Simulation summary

We ran r²SCAN on the Mo<sub>2</sub>GeC (10-10) surface in P6<sub>3</sub>/mmc, hexagonal and found that its work function is 4.17 eV. We ran r²SCAN on the trihafnium tetranitride (100) surface in I4/mmm, tetragonal and found that its work function is 3.88 eV.